DFT results

Formula  Space group  Theory  Compression modulus [GPa]
Al2MgLa2O7  P-421m  r²SCAN  120
VRu2Os3  P-62m  r²SCAN  357
Sc3ON2  P63/mmc  r²SCAN  198
Na2SrAl2SiO12P2  I41/acd  r²SCAN  144
Mn2GaCrS4  P-3m1  r²SCAN  56
Be3ZnSe3S  Pmn21  r²SCAN  79
Ti7C4Bi3  Immm  GGA-PBEsol  93
MoCrO4  P-421m  r²SCAN+U  234
SrYScHf2N5  R3m  r²SCAN  195
Hf6CeO9N3  P1  r²SCAN  191
Ni3CoGe4  Pm  r²SCAN  147
Lu2MgHfN4  I4/mmm  r²SCAN  194
Sc2TeS2  Fddd  r²SCAN  57
Au2Co2WTa2  I4/mmm  r²SCAN  198
CoTiSi  Pnma  r²SCAN  186
Al2CuLiGe4N8  P1  r²SCAN  180